DFT results

amorphous In-Ga-Zn oxide (In:Ga:Zn = 1:3:2), O atom (of a hydroxyl; neighbours Ga at 1.86 Å (which has 4 O), In at 2.13 Å (5 O); H at 0.973 Å; 0.97 Å from the defect) at interstitial H (charge +1; as a hydroxyl; nearest metals Ga at 2.3 Å, Zn at 2.7 Å, In at 2.7 Å, Ga at 2.9 Å and In at 2.9 Å), 1 eV broadening, energy scale calibrated to ZnO's measured peak | LAK with a full core hole on r2SCAN geometries (remark: not checked against measurements; a learned potential made the glass) | O K-edge XANES peak cross-section (only peak) 1.95 Mb
dissociation step *CC(O)O → *CO$_2$ + *C on the (211) facet of Rh | harmonic transition-state theory on RPBE//rev-vdW-DF2 | log10(k$_1$/s⁻¹), forward step, T = 200 °C 6.2 | log10(k$_1$/s⁻¹), forward step, T = 300 °C 7.6 | log10(k$_1$/s⁻¹), forward step, T = 400 °C 8.6 | lg(k$_{rev}$/s⁻¹) at 300 °C, site-normalised, unit coverages 7.0
gas-phase dissociative electron attachment e⁻ + MoO2(Me-amd) → MoO2⁻ + Me-amd, Me-amd: N,N'-dimethylacetamidinato | r2SCAN-D4//ωB97X-D3(BJ) (remark: not checked against measurements) | thermochemical threshold at 0 K 2.92 eV
combined attack of HF and H$_3$O⁺ on a Si(OH)$_2$F-OSi(OH)$_3$ cluster representing SiO$_2$ with Si–O bond rupture in aqueous medium, with 3 extra water molecules treated explicitly, 1 mol L⁻¹ preassembled etchant, via an associative pathway | DLPNO-CCSD(T)/CBS//B3LYP-D4 plus ωB97M-V/SMD solvation (remark: this method missed its lab check) | relative free energy of the product complex (PC) at 25 °C, with the sum of the isolated reactants set to zero 15.9 kJ/mol
TiN (100), bare, reaction [C5H4N]* + Mo(PhEt)2 → [C5H4N]Mo(PhEt)* + PhEt (Mo(PhEt)2 = bis(ethylbenzene)molybdenum) at a full inhibitor layer of pyridine (bound by pyridine → C5H4N* + ½ H2; 4.5 per nm²), surface cell area 1.78 nm², p = 10 Pa | transition-state theory on optB88-vdW//r2SCAN+rVV10 (remark: not checked against measurements; from a constrained structure, not a true saddle; its electronic state is in doubt; with estimated vibrations) | log10(k/s⁻¹) from the adsorbed state at 250 °C -44.5
fluorine-on-oxygen substitutional defect in amorphous indium-gallium-zinc oxide (In:Ga:Zn molar ratio of 1:1:4), original site bonds O–Ga 1.84 Å, O–Zn 1.92 Å, O–In 2.17 Å, E$_F$ = E$_{CBM}$, chemical potentials from ½F$_2$ and ½O$_2$ | r²SCAN (remark: a learned potential made the glass; not checked against measurements; one site in one model) | formation energy at charge +1 -1.37 eV | formation energy at charge -1 0.19 eV
gaseous WF5(OSiMe3), name: pentafluoro(trimethylsiloxo)tungsten | ωB97M-V//ωB97X-D3(BJ) | positive-ion energy change on relaxing from the neutral's geometry -1.22 eV | energy change of the anion on relaxation from the neutral geometry -0.64 eV
CuAu-type In$_{0.5}$Ga$_{0.5}$As, Sb$_{\mathrm{Ga}}$ center, In and Ga in alternate (001) planes (the real alloy is mostly random), charge +2, atom: In with 4 As at 2.61 to 2.67 Å, 4.2 Å from the defect | PBEsol ΔSCF on r2SCAN geometries (remark: such values missed their lab check, which had only other elements; one k-point can split like atoms by about 0.3 eV) | ΔE$_B$(In 3d) relative to the perfect crystal 0.44 eV
AlN (P63mc), cleavage through a sheet of Mg on Al sites in the (10-10) plane, wurtzite structure, 1.62 Mg per nm² or 1 per 4 primitive cells of the plane, neutral cell, cut between atomic planes 1.79 Å apart, with Al and N outermost on both sides | r²SCAN | unrelaxed E$_{sep}$ (opening δ = 0.25 Å) 0.539 J/m^2 | unrelaxed E$_{sep}$ (opening δ = 0.45 Å) 1.329 J/m^2 | unrelaxed E$_{sep}$ (opening δ = 0.65 Å) 2.141 J/m^2 | unrelaxed E$_{sep}$ (opening δ = 0.9 Å) 3.036 J/m^2 | unrelaxed E$_{sep}$ (opening δ = 1.4 Å) 4.266 J/m^2 | unrelaxed E$_{sep}$ (opening δ = 2.2 Å) 5.121 J/m^2
the reaction Ti(N(CH3)2)(Cp)* → Ti(Cp)* + N(CH3)2* on Si/Ti-terminated C54-TiSi2(131) (axes a < b < c) | rev-vdW-DF2 (remark: this method missed its lab check) | reaction barrier measured from the adsorbed reactant 1.36 eV
interstitial H near the a-Al$_2$O$_3$/a-InGa$_3$Zn$_2$O$_8$ interface, amorphous InGa$_3$Zn$_2$O$_8$ layer, 0.6 Å away from interface 1, bonded to 1 oxygen when the charge is +1 and to 1 zinc when it is -1 | HSE06 (remark: one site in one model; its depth differs with its charge) | total spin magnetisation in charge state +1 0.00 μB | d$_{min}$ of the H atom (bond to O, q = +1) 0.978 Å | IAO-based partial atomic charge on H at total charge +1 0.38 e
silver (Ag) (Fm$\bar{3}$m, cubic), suspended (111)-oriented film, 1.19 nm in thickness,, 5 monolayers, 300 K, transport along [1$\bar{2}$1] | PBEsol on rescaled r2SCAN geometries (remark: not checked against measurements) | conductance per unit width in the ballistic limit 13.1 G₀/nm | G$_{ballistic}$/A 0.864 ×10¹⁵ S/m² | ballistic conductance per unit area normalised by its bulk value 0.976 | σ/σ$_{bulk}$ in the constant relaxation time approximation with τ = τ$_{bulk}$ 0.955